crystal, symmetry, case, theory, remark, result
Fe2Pt2Pd5, C2/m, "(010) face, 7.6 Å slab", PBEsol, -, average nearest-neighbor distance 2.608 Å; distance between the top and bottom atomic planes of the slab 5.787 Å; shortest interatomic contact 2.548 Å
InGaAl4As6, P3m1, "neutral gallium vacancy (V_Ga), calculated in a cell of 48 atoms", DD-RSH-CAM, "doubtful: the moment doesn't fit the electron count, so bands are partly filled on this k-mesh", computed largest gap near EF 0.705 eV; computed HOMO-LUMO energy gap ΔEHL 0.000 eV; net spin magnetic moment per cell 2 μ_B; largest atomic spin magnetic moment 0.322 μ_B
HfPtPdCu, I-4m2, "neutral palladium-on-platinum antisite defect (Pd_Pt), calculated in a cell of 32 atoms", MS1, -, DOS within ~0.4 eV of EF 0.349 states/eV per atom
Ru3Te8, R-3, "neutral tellurium vacancy (V_Te) (4-fold site), 33-atom supercell, Ru-rich conditions", r²SCAN+SOC, doubtful: it includes the strain energy of another functional's geometry, E_f 3.10 eV
Zr2IrPtSi2, Pmn21, "(100) surface, 5.8 Å film", r²SCAN+rVV10+SOC, -, computed energy band gap 0.00 eV
BaAgBi, P-6m2, "(11-20) surface, 9.7 Å film", r²SCAN+SOC, -, ionization potential 3.18 eV
Heusler NbNi2Sn, -, "(110) face, 8.7 Å slab", r2SCAN, -, DOS within ~0.2 eV of EF 0.553 states/eV per atom
TiRh3, Pm-3m, "rhenium-for-titanium substitution (Re_Ti), 1/8 substitution", PBEsol, -, energy of substitution 1.53 eV
LiLaC2N4, P21/m, "cadmium-for-lithium substitution (Cd_Li), 1/4 substitution", optB88-vdW, doubtful, net spin magnetic moment per cell 0.000 μ_B; largest atomic spin magnetic moment 0.000 μ_B
BaN3Cl, P21/m, "neutral N vacancy (2-fold site), 30-atom cell, from the pure elements", SevenNet-0 (machine-learned potential), -, E_f -0.46 eV
Mg2Cd3Se3Te2, R3m, "(11-20) surface, 8.8 Å film", TM, -, ionization potential 5.66 eV
SrCuGaN, P4/nmm, "(100) face, 3.7 Å slab", HSE06, doubtful: it includes the strain energy of another functional's geometry, surface energy γ 0.84 J/m^2
Sc2Zn, I4/mmm, -, PBEsol, without LO-TO splitting, highest Γ-point phonon frequency 187 cm⁻¹
TiMoMn4, F-43m, "neutral titanium-on-molybdenum antisite defect (Ti_Mo), calculated in a cell of 24 atoms", r2SCAN, -, average displacement of first-nearest-neighbor atoms away from the defect site -0.001 Å; greatest distance moved by any host atom 0.012 Å
Sr2CaO3, P-3m1, -, HSE06, -, computed largest gap near EF 4.867 eV; computed HOMO-LUMO energy gap ΔEHL 4.867 eV
Cd4SnS3Te2, R3m, "(11-20) face, 8.3 Å slab", r²SCAN+SOC, doubtful: it includes the strain energy of another functional's geometry, surface energy γ 0.14 J/m^2